DFT results

- cubic nickel disilicide in Fm$\bar{3}$m, no. 225, interstitial C atom ($\mathrm{C_{i}}$), most favorable C site, 3 Si + 1 Ni coordination, μ_C = μ(diamond): DFT (r2SCAN) (remark: not checked against measurements) solution energy (without zero-point energy) 3.47 eV
- amorphous TiO2, one N2 molecule, at one cell's lowest site, centred 1.77 Å from the nearest atom of the undisturbed glass, closest contact N to O 2.40 Å: PBE0-D3(BJ) on r²SCAN+rVV10 geometries (remark: not checked against measurements; a learned potential made the glass; bonds of the glass change) solution energy (from the free gas, negative if bound) 0.79 eV
- hexagonal titanium aluminum carbide Ti$_2$AlC in P6$_3$/mmc, no. 194, interstitial Ge atom ($\mathrm{Ge_{i}}$): RPBE on r²SCAN geometries (remark: not checked against measurements) solution energy (against bulk Ge) 0.36 eV
- hexagonal pentatitanium trisilicide in P6$_3$/mcm, no. 193, Ti-site Ge ($\mathrm{Ge_{Ti}}$), most favorable crystallographically distinct site: optB86b-vdW on r²SCAN geometries (remark: not checked against measurements) solution energy (against bulk Ge and bulk Ti) 2.07 eV